First-principles data

Formula  Symmetry  Case  Functional  Remark  Result  experiment
TlAsO4  Cmcm  -  r2SCAN+rVV10  -  mass per unit volume 6.93 g/cc; energy relative to competing phases 25 meV per atom; cohesive energy per atom 3.93 eV per atom  -
TlAgUS$_{3}$  Cmcm, #63  -  r2SCAN+rVV10  -  site magnetic moment (max.) 1.92 μB; magnetization 0.16 T; E(lowest non-FM order) − E(FM) 1 meV per magnetic atom  -
K7SmIrTa7O24  P1  -  r2SCANh  4f moments left out; the magnetic order is undecided  site magnetic moment (max.) 0.93 μB; magnetization 0.04 T; E(lowest non-FM order) − E(FM) 0.0 meV per magnetic atom  -
CaMgMo$_{6}$Se$_{8}$  P$\bar{1}$, #2  -  HSE06  -  calculated smallest direct gap 1.83 eV; calculated band gap in the presence of spin-orbit coupling 1.77 eV  -
KH$_{2}$S$_{3}$  P1, #1  -  r2SCAN+rVV10  -  V/N 21.6 Å³/atom  -
SrGaPO  R3m, #160  -  r2SCAN+rVV10  -  mass per unit volume 4.31 g/cc; energy relative to competing phases 20 meV per atom; cohesive energy per atom 4.66 eV per atom  -
Fe$_{3}$RhPtGa  Imm2, #44  -  r²SCAN  -  site magnetic moment (max.) 3.21 μB; magnetization 1.43 T; spin polarization ratio at the Fermi energy (absolute value) 6 %; E(lowest non-FM order) − E(FM) 47 meV per magnetic atom  -
Na2Te  P63/mmc  (11-22) surface, against: water  r2SCAN+rVV10  -  ionization energy (IE) calculated with a semilocal XC functional 4.90 eV; χ (semilocal DFT) 2.63 eV  -
CuTa$_{16}$Mo$_{7}$O$_{48}$  P1, #1  -  r2SCAN+U  the magnetic order is undecided  magnetization M 0.12 μB per atom  -
Zr$_{3}$Al$_{2}$Si  Cmcm, #63  -  r²SCAN  -  magnetization M 0.00 μB per atom  -
In$_{8}$Ge$_{7}$O$_{24}$(CO$_{4}$)  Cm, #8  -  r²SCAN  -  mass per unit volume 5.69 g/cc; energy relative to competing phases 47 meV per atom; cohesive energy per atom 4.77 eV per atom  -
chalcopyrite BeSiN$_{2}$  -  -  r²SCAN  -  mass per unit volume 3.25 g/cc; energy relative to competing phases -141 meV per atom; cohesive energy per atom 5.91 eV per atom  BeSiN2 (wurtzite, P63mc): density 3.24 g/cm³ (X-ray density)
Mg$_{2}$CdS$_{3}$  C2/m, #12  -  HSE06  -  calculated electronic band gap 2.66 eV  -
Hf(CO$_{3}$)$_{2}$  P2$_{1}$/c, #14  -  r²SCAN  -  V/N 12.8 Å³/atom  -
CsTe2O6  R-3m  -  r²SCAN  -  magnetization M 0.00 μB per atom  -
ScHf2Ge4VSe12  C2  (20-1) surface  r2SCAN+rVV10  -  γ$_{surf}$ 0.49 J/m2  -